zinc-blende boron monophosphide (F-43m), (110) surface plane, 11.3 Å thick film; DFT-PBE; CBM depth below vacuum: 5.30 eV
S3Sb4Se3 (P21/m); r2SCAN+D4 (remark: doubtful: it includes the strain energy of another functional's geometry); formation enthalpy: -0.33 eV atom⁻¹
MoO8V2 (P2); LAK; calculated band-gap energy: 1.20 eV
MgZn3O4 (P-4m2), N substituting for O (next to 4 Zn), 1 in 16; DFT-PBEsol (remark: doubtful); net μ_spin per cell: 0.333 μ_B; maximum spin magnetic moment on a single atom: 0.124 μ_B
Ni2AuSn (Fm-3m), (110) surface, 8.8 Å film; DFT (LDA) (remark: doubtful: it includes the strain energy of another functional's geometry); E_surf: 1.46 J/m^2
CoF4Mn, film with its surfaces parallel to the (100) planes, thickness ≈ 10 Å, indexed as {110} in the underlying tetragonal cell, Br substituted for the outermost F; DFT (r2SCAN); net magnetic moment μ: 1.31 μ_B/atom
GaBSb2 (R3m); PET-OMAD-S (machine-learned potential); cell volume per atom: 22.8 Å³/atom
MoTe4W (P-6m2), neutral interstitial tungsten, 24-atom host supercell, chemical potentials taken from the elemental phases; rVV10; formation enthalpy: 3.28 eV